Within PET-MAD-S 1.6 (machine-learned potential), SnTiZr in P-62m, No. 189 is found to have a lowest optical phonon frequency at Γ (imaginary shown as negative) of 85.99 cm-1.